First-principles data

TiRhAs (titanium rhodium arsenide) in F-43m / r2SCAN meta-GGA / formation energy -1.0 eV/atom
TlScP2S7 in C2 / HSE06 hybrid DFT / calculated band gap 2.9 eV
intermetallic LaMnCo4 in Cmmm / r2SCAN meta-GGA / largest atomic moment 3.73 μB / magnetisation 1.23 T / size of the spin polarisation at Fermi level 60 % / lead of parallel spins over the best other order 86 meV per magnetic atom
Rb2NaInP2 (rubidium sodium indium phosphide) in Ibam / HSE06 hybrid DFT / volume 29 Å³/atom